First-principles data

r²SCAN run on SrMgZn (100) in #129, 9.0 Å thin film finished: surface energy = 0.68 J/m2
PET-MAD-S 1.6 (machine-learned potential) run on YB (100) in #63, 7.0 Å thin film finished: surface energy = 1.89 J/m2
MACE-MPA-0 (machine-learned potential) run on La2NiSn4 (010) in #38, 11.3 Å thin film finished: surface energy = 0.91 J/m2
LDA run on Cu4Si (110) in #87, 4.0 Å thin film finished: surface energy = 2.59 J/m2
GGA-PBEsol run on YSc4Hf (010) in #38, 9.8 Å thin film finished: surface energy = 1.34 J/m2
r²SCAN run on TaMo (110) in #99, 9.0 Å thin film finished: surface energy = 2.88 J/m2
r2SCAN+rVV10 run on PtNi3 (100) in #139, 9.0 Å thin film (remark: doubtful: it includes the strain energy of another functional's geometry) finished: surface energy = 2.75 J/m2
vdW-DF3-opt2 run on La4N2O (11-20) in #166, 9.1 Å thin film (remark: doubtful: it includes the strain energy of another functional's geometry) finished: surface energy = 1.08 J/m2
r2SCAN+D3(BJ)-ATM run on LuYO4 (010) in #8, 7.3 Å thin film finished: surface energy = 1.65 J/m2
HSEsol run on La2CuAl6Si4 (10-11) in #166, 10.8 Å thin film (remark: doubtful: it includes the strain energy of another functional's geometry) finished: surface energy = 1.27 J/m2
SevenNet-0 (machine-learned potential) run on Hf2InC (11-20) in #160, 9.8 Å thin film finished: surface energy = 1.74 J/m2
HSE run on HfIrIn (10-10) in #189, 8.8 Å thin film (remark: doubtful: it includes the strain energy of another functional's geometry) finished: surface energy = 1.93 J/m2
SevenNet-l3i5 (machine-learned potential) run on Hf2ZrN (100) in #65, 9.6 Å thin film finished: surface energy = 0.84 J/m2
LDA run on ZnGeN2 (11-20) in #160, 8.0 Å thin film (remark: doubtful: it includes the strain energy of another functional's geometry) finished: surface energy = 1.48 J/m2
PET-OMAD-S (machine-learned potential) run on VW in Imma, (001) surface, 17.4 Å film finished: surface energy = 3.14 J/m2
r2SCAN+rVV10 run on ZrAl2Si (100) in #139, 3.8 Å thin film (remark: doubtful: it includes the strain energy of another functional's geometry) finished: surface energy = 1.93 J/m2
HSE run on Sn2Si7C (11-20) in #160, 7.7 Å thin film (remark: doubtful: it includes the strain energy of another functional's geometry) finished: surface energy = 1.33 J/m2
HSE run on La3AuAl3Si2 in P-62m, (10-10) surface, 12.5 Å film (remark: doubtful: it includes the strain energy of another functional's geometry) finished: surface energy = 0.94 J/m2
r²SCAN run on Na2UO3 (010) in #12, 5.1 Å thin film finished: surface energy = 1.22 J/m2
HSE run on Ce2Si7 in Cmmm, (110) surface, 11.4 Å film (remark: doubtful: it includes the strain energy of another functional's geometry) finished: surface energy = 1.08 J/m2
r²SCAN run on Ba2YTaO6 (100) in #87, 5.9 Å thin film finished: surface energy = 1.09 J/m2
HSE12s run on CoPd (0001) in #166, 8.4 Å thin film (remark: doubtful: it includes the strain energy of another functional's geometry) finished: surface energy = 0.67 J/m2
HSE run on Y2CoZn (110) in #225, 9.6 Å thin film (remark: doubtful: it includes the strain energy of another functional's geometry) finished: surface energy = 1.21 J/m2
GGA-PBEsol run on Hf2Co3Al (10-10) in #194, 13.0 Å thin film finished: surface energy = 2.71 J/m2
SevenNet-0 (machine-learned potential) run on Ag2CdGeSeTe3 in Cm, (010) surface, 8.8 Å film finished: surface energy = 0.28 J/m2
vdW-DF-C09 run on HfTiMoNi in P4mm, (110) surface, 4.5 Å film finished: surface energy = 2.53 J/m2
HSE run on Rb2CdF4 (001) in #139, 6.9 Å thin film finished: surface energy = 0.19 J/m2
HSE run on IrPTe (001) in #198, 6.0 Å thin film finished: surface energy = 1.18 J/m2
N12 run on BaSr2Au6 in P6/mmm, (10-10) surface, 14.2 Å film (remark: doubtful: it includes the strain energy of another functional's geometry) finished: surface energy = 0.65 J/m2
HSE run on RhZnSb (110) in #216, 4.3 Å thin film (remark: doubtful: it includes the strain energy of another functional's geometry) finished: surface energy = 0.97 J/m2
r²SCAN run on V (001) in #223, 6.5 Å thin film finished: surface energy = 2.86 J/m2; vs observed: V (bcc, Im-3m): mean surface energy = 2.5 J/m²
LDA run on Sc3Pd2 (100) in #127, 7.3 Å thin film (remark: doubtful: it includes the strain energy of another functional's geometry) finished: surface energy = 1.64 J/m2